Computed values

ZnTaVO6 in #1 / AM05 (remark: doubtful: it includes the strain energy of another functional's geometry) / energy of mixing from ZnV2O6 and ZnTa2O6 in the C2 structure: 36.65 meV/atom